Simulation summary

## AlPb3La12 [P4/mmm, tetragonal]
PET-MAD-S 1.6 (machine-learned potential) results
wavenumber of the lowest-lying optical phonon at the Brillouin zone centre (negative if imaginary): -34.06 cm⁻¹

## Ta5Fe4Co [P4/mmm]
PET-OMat-S (machine-learned potential) results
wavenumber of the lowest-lying optical phonon at the Brillouin zone centre (negative if imaginary): 44.91 cm⁻¹

## La2Ni3Pd4 [Fmmm]
DFT (PBEsol) results
wavenumber of the lowest-lying optical phonon at the Brillouin zone centre (negative if imaginary): 32.43 cm⁻¹

## silver antimony sulfide [P4mm, tetragonal]
GAM results
wavenumber of the lowest-lying optical phonon at the Brillouin zone centre (negative if imaginary): -155.6 cm⁻¹

## TiLa2N2Se2 [I4/mmm, tetragonal]
PET-OMat-S+D3(BJ) (machine-learned potential) results
wavenumber of the lowest-lying optical phonon at the Brillouin zone centre (negative if imaginary): -147.5 cm⁻¹

## ScYCs2S4 [P-3m1, trigonal]
DFT (PBEsol) results
wavenumber of the lowest-lying optical phonon at the Brillouin zone centre (negative if imaginary): 50.19 cm⁻¹
ε∞ (isotropic average): 5.709
n_avg (long-wavelength limit, mean over directions): 2.389
signed birefringence (nε − nω): -0.181

## C32H30O8S2 [P-1], at 1.5 GPa
rVV10 results
wavenumber of the lowest-lying optical phonon at the Brillouin zone centre (negative if imaginary): 42.53 cm⁻¹

## MnSiAl2 [I4/mmm, tetragonal]
MACE-MPA-0 (machine-learned potential) results
wavenumber of the lowest-lying optical phonon at the Brillouin zone centre (negative if imaginary): 177.8 cm⁻¹

## TaHfZr2C2N2 [C2/m, monoclinic]
SevenNet-0 (machine-learned potential) results
wavenumber of the lowest-lying optical phonon at the Brillouin zone centre (negative if imaginary): 71.12 cm⁻¹

## Ni3Pt2Co2 [C2/m, monoclinic]
hybrid DFT (HSE06) results
remark: doubtful: it relaxed to a cell whose proportions differ from the given one's by over 8%
wavenumber of the lowest-lying optical phonon at the Brillouin zone centre (negative if imaginary): -190.0 cm⁻¹

## PdCo9Fe2 [P3m1, trigonal]
MACE-MPA-0 (machine-learned potential) results
wavenumber of the lowest-lying optical phonon at the Brillouin zone centre (negative if imaginary): 29.53 cm⁻¹

## NbHfAgC [P2/m, monoclinic]
DFT (PBEsol) results
wavenumber of the lowest-lying optical phonon at the Brillouin zone centre (negative if imaginary): 48.69 cm⁻¹

## Mn2Ni5Co [P3m1]
MEAM (force field) results
wavenumber of the lowest-lying optical phonon at the Brillouin zone centre (negative if imaginary): 50.21 cm⁻¹

## FeSc2CaO6 [R-3, rhombohedral]
CHGNet 0.3.0 (machine-learned potential) results
wavenumber of the lowest-lying optical phonon at the Brillouin zone centre (negative if imaginary): 98.75 cm⁻¹

## RhPbNaH6 [F-43m, cubic]
MACE-MPA-0 (machine-learned potential) results
wavenumber of the lowest-lying optical phonon at the Brillouin zone centre (negative if imaginary): 61.17 cm⁻¹

## IrCr2 [C2/m, monoclinic]
PET-OMat-S (machine-learned potential) results
wavenumber of the lowest-lying optical phonon at the Brillouin zone centre (negative if imaginary): 99.05 cm⁻¹

## Ag3LiNaKP2 [R3m, rhombohedral]
DFT (PBEsol) results
wavenumber of the lowest-lying optical phonon at the Brillouin zone centre (negative if imaginary): 48.22 cm⁻¹
strong-absorption edge at α = 10 × 10⁴ cm⁻¹: 1.183 eV
index of refraction at 589 nm: 3.510
index of refraction at 193 nm: 1.024
Im(ñ) at 193 nm: 1.379

## NbTi5 [P6/mmm, hexagonal]
MACE-MPA-0 (machine-learned potential) results
wavenumber of the lowest-lying optical phonon at the Brillouin zone centre (negative if imaginary): 25.39 cm⁻¹

## Nb2V2O7 [C2/m, monoclinic]
PET-OMat-S (machine-learned potential) results
wavenumber of the lowest-lying optical phonon at the Brillouin zone centre (negative if imaginary): 66.92 cm⁻¹

## ordered Zn0.5Mg0.5Se [Pmc21, orthorhombic]
PET-OMAD-S (machine-learned potential) results
wavenumber of the lowest-lying optical phonon at the Brillouin zone centre (negative if imaginary): 44.41 cm⁻¹

## Ta2VScO8 [P2, monoclinic]
SevenNet-l3i5 (machine-learned potential) results
wavenumber of the lowest-lying optical phonon at the Brillouin zone centre (negative if imaginary): 99.61 cm⁻¹

## C34H28N4 [C2/m], at 6 GPa
r²SCAN+D3(BJ) results
wavenumber of the lowest-lying optical phonon at the Brillouin zone centre (negative if imaginary): -90.37 cm⁻¹

## Sn5Co2Sc4 [C2/m, monoclinic]
MACE-MPA-0 (machine-learned potential) results
wavenumber of the lowest-lying optical phonon at the Brillouin zone centre (negative if imaginary): 39.88 cm⁻¹

## gadolinium dicarbide [C2/c, monoclinic]
hybrid DFT (HSE06) results
wavenumber of the lowest-lying optical phonon at the Brillouin zone centre (negative if imaginary): 83.62 cm⁻¹

## Cu3Al2Ni [Pmmm, orthorhombic]
HSEsol results
wavenumber of the lowest-lying optical phonon at the Brillouin zone centre (negative if imaginary): 134.5 cm⁻¹

## Fe2PtPd4Ni5 [Pm]
EAM (force field) results
wavenumber of the lowest-lying optical phonon at the Brillouin zone centre (negative if imaginary): 54.17 cm⁻¹

## Zr2Rh2GaAl [P-6m2]
MACE-MPA-0 (machine-learned potential) results
wavenumber of the lowest-lying optical phonon at the Brillouin zone centre (negative if imaginary): 55.04 cm⁻¹

## Hg2CdTe3 [P-3m1]
BEEF-vdW results
wavenumber of the lowest-lying optical phonon at the Brillouin zone centre (negative if imaginary): -45.96 cm⁻¹

## SnCr4 [I4/m, tetragonal]
DFT (PBEsol) results
wavenumber of the lowest-lying optical phonon at the Brillouin zone centre (negative if imaginary): 191.2 cm⁻¹

## Sn4PdLa [Cmcm, orthorhombic]
PET-OMAD-S (machine-learned potential) results
wavenumber of the lowest-lying optical phonon at the Brillouin zone centre (negative if imaginary): 33.71 cm⁻¹

## ordered GeS0.2Te0.8 [Imm2, orthorhombic]
MACE-MPA-0 (machine-learned potential) results
wavenumber of the lowest-lying optical phonon at the Brillouin zone centre (negative if imaginary): -53.21 cm⁻¹

## SnGaO3 [P-31m, trigonal]
SevenNet-0 (machine-learned potential) results
wavenumber of the lowest-lying optical phonon at the Brillouin zone centre (negative if imaginary): 109.9 cm⁻¹